First-principles data

mBEEF predicts that K2Sr2Ge2O7 (space group P-3) (remark: doubtful) has a hole effective mass (harmonic mean over directions) of 4.630 m_e.
DFT (LDA) predicts that InGaS2 (space group Cm) has a hole effective mass (harmonic mean over directions) of 0.371 m_e.